First-principles data

Within PBEsol, SnGe4Se5 (Cm) is found to have an average nearest-neighbor distance at the 6-coordinate Se site of 2.844 angstrom.